DFT results

When YPb3 (Pm-3m, #221) is calculated with DFT-r2SCAN, the net magnetic moment μ is 0.00 μ_B/atom.